Calculated properties

According to r2SCAN+D3(BJ), a sheet of Bi2PoSe2 [R3m] (2 layers) has a mean NN distance of 3.003 angstrom, a separation of the outermost nuclei along the surface normal of 17.17 angstrom and a mean interlayer d-spacing of 10.03 angstrom.
According to DFT (PBEsol), GeS (11-20) [R3m] (thickness t = 9.4 Å) has a mean NN distance of 2.382 angstrom, a vertical distance between the film's topmost and bottommost nuclei of 7.350 angstrom and a minimum atomic pair distance r_min of 2.279 angstrom.
At the hybrid DFT (HSE06) level, LuSeO3F (100) [P21/m] (thickness t = 8.5 Å) shows a mean NN distance of 1.801 angstrom, a vertical distance between the film's topmost and bottommost nuclei of 8.339 angstrom and a minimum atomic pair distance r_min of 1.660 angstrom.
According to DFT (r2SCAN), the (010) surface of MnRh6Al5 [Cmmm] (12.6 Å film) has a mean NN distance of 2.544 angstrom, a vertical distance between the film's topmost and bottommost nuclei of 10.66 angstrom and a minimum atomic pair distance r_min of 2.510 angstrom.
According to DFT (PBEsol), LaCoPO (100) [P4/nmm] (thickness t = 5.8 Å) has a mean NN distance of 2.182 angstrom, a vertical distance between the film's topmost and bottommost nuclei of 4.070 angstrom and a minimum atomic pair distance r_min of 2.079 angstrom.
According to DFT (r2SCAN), the (100) surface of vanadium tantalum niobium carbide V2TaNb2C5 [C2/m] (thickness t = 13.3 Å) has a mean NN distance of 2.051 angstrom, a vertical distance between the film's topmost and bottommost nuclei of 12.06 angstrom and a minimum atomic pair distance r_min of 1.913 angstrom.
At the DFT (PBEsol) level, the (110) surface of Rh5CoAl4 [P4/mmm] (6.3 Å film) shows a mean NN distance of 2.516 angstrom, a vertical distance between the film's topmost and bottommost nuclei of 4.354 angstrom and a minimum atomic pair distance r_min of 2.478 angstrom.
At the r2SCAN+D3(BJ) level, a 2D sheet of Pd2GeO6 [C2/m] (1 monolayer) shows a mean NN distance of 1.951 angstrom, a separation of the outermost nuclei along the surface normal of 1.983 angstrom, a lattice constant a of 2.965 angstrom and a unit-cell edge length b of 15.52 angstrom.